When the O atom (of those within 4 Å) whose 1s level changes most at an O vacancy (charge +2) in amorphous In-Zn oxide (In:Zn = 1:3) is calculated with r²SCAN ΔSCF (remark: not checked against measurements; a learned potential made the glass; some sites include a lasting rearrangement of the glass), the scatter (1σ) of the core-level O 1s binding-energy shift (over 34 sites) is 0.37 eV.

When the O atom (of those within 4 Å) whose 1s level changes most at an O vacancy holding one H (charge +1) in amorphous phase of In-Ga-Zn-O with 2:1:3 cation stoichiometry is calculated with r²SCAN ΔSCF (remark: not checked against measurements; a learned potential made the glass; some sites include a lasting rearrangement of the glass), the scatter (1σ) of the core-level O 1s binding-energy shift (over 21 sites) is 0.39 eV.

We ran HSE06 ΔSCF on r²SCAN geometries on the O atom (of those within 4 Å) whose 1s level changes most at an O vacancy holding one H (charge -1; with two electrons trapped on metals) in amorphous indium zinc oxide with an atomic In:Zn ratio of 1:1 (remark: not checked against measurements; a learned potential made the glass; most sites may ionize in a larger cell; some sites aren't minima in HSE06; most sites are probably less stable than at charge +1) and found that its scatter (1σ) of the core-level O 1s binding-energy shift (over 18 sites) is 0.45 eV.

When the O atom (of those within 4 Å) whose 1s level changes most at an O vacancy (charge +2) in InGaZnO4 in the amorphous state is calculated with HSE06 ΔSCF on r²SCAN geometries (remark: not checked against measurements; a learned potential made the glass; some sites include a lasting rearrangement of the glass), the scatter (1σ) of the core-level O 1s binding-energy shift (over 71 sites) is 0.40 eV.

We ran r²SCAN ΔSCF on the O atom (of those within 4 Å) whose 1s level changes most at an O vacancy holding one H (charge +1) in amorphous phase of In-Ga-Zn-O with 1:1:2 cation stoichiometry (remark: not checked against measurements; a learned potential made the glass; some sites include a lasting rearrangement of the glass) and found that its scatter (1σ) of the core-level O 1s binding-energy shift (over 24 sites) is 0.50 eV.

We ran LAK ΔSCF on r²SCAN geometries on the O atom (of those within 4 Å) whose 1s level changes most at an O vacancy holding one H (charge -1; with two electrons trapped on metals) in amorphous phase of In-Ga-Zn-O with 4:1:1 cation stoichiometry (remark: not checked against measurements; a learned potential made the glass; most sites may ionize in a larger cell; some sites aren't minima in HSE06; some sites include a lasting rearrangement of the glass; most sites are probably less stable than at charge +1) and found that its scatter (1σ) of the core-level O 1s binding-energy shift (over 23 sites) is 0.52 eV.

We ran r²SCAN ΔSCF on a hydroxyl's O at an O vacancy holding two H (charge +2) in amorphous phase of In-Ga-Zn-O with 5:1:3 cation stoichiometry (remark: a learned potential made the glass; some sites include a lasting rearrangement of the glass) and found that its scatter (1σ) of the core-level O 1s binding-energy shift (over 6 sites) is 0.29 eV.